DFT results

Formula	Case	Method	Remark	Nuclear quadrupole coupling constant C_Q of ¹⁷O [MHz]
amorphous InGaZnO4	O atom (bonded to 2 Ga and 1 Zn; 3.58 Å from the defect) at an O vacancy holding two H (charge 0; as two H on metals; the missing O was bonded to 3 In and 1 Zn; nearest metals In at 2.1 Å, In at 2.3 Å, Zn at 2.3 Å, In at 2.4 Å and Zn at 2.9 Å)	HSE06 on r²SCAN geometries	such values missed their lab check; a learned potential made the glass; includes a lasting rearrangement of the glass	4.07